| crystal | symmetry | system | theory | remark | result |
|---|---|---|---|---|---|
| Ti3TaNb2Ru6 (10-10) | P-3m1 | 7.6-Å-thick slab | HISS | - | electronic DOS in a window of about ±0.2 eV centered on the Fermi energy 0.477 states/eV per atom |
| V3Ru | Fm-3m | (110) surface, 4.2 Å film | mBEEF | doubtful | electronic DOS in a window of about ±0.2 eV centered on the Fermi energy 0.998 states/eV per atom |
| Heusler ScPd2Sn | Fm-3m | - | LDA | - | electronic DOS in a window of about ±0.2 eV centered on the Fermi energy 0.502 states/eV per atom; average band velocity magnitude at EF 4.848 10⁵ m/s |
| TiMo2Ga2 (100) | P4/mbm | 13.3-Å-thick slab | r2SCAN+SOC | - | electronic DOS in a window of about ±0.2 eV centered on the Fermi energy 0.671 states/eV per atom |
| wilkmanite (Ni3Se4) | C2/m | (001) surface, 15.8 Å film | r²SCAN | - | electronic DOS in a window of about ±0.2 eV centered on the Fermi energy 0.636 states/eV per atom |
| Y2HfP3 | I4/mmm | - | r²SCAN | - | electronic DOS in a window of about ±0.2 eV centered on the Fermi energy 0.233 states/eV per atom |
| MgRuGa (100) | Amm2 | 10.5-Å-thick slab | LDA | - | electronic DOS in a window of about ±0.2 eV centered on the Fermi energy 0.577 states/eV per atom |
| Sr6MgAg (100) | I4/mmm | 8.6-Å-thick slab | BLYP | - | electronic DOS in a window of about ±0.2 eV centered on the Fermi energy 0.919 states/eV per atom |